Sr₄GeTeI₂ (No. 10), +1.5% axial strain in the [100] direction | DFT-r2SCAN | longest I bond length in the first coordination shell 3.824 angstrom | mean transverse strain ε_trans -0.363 %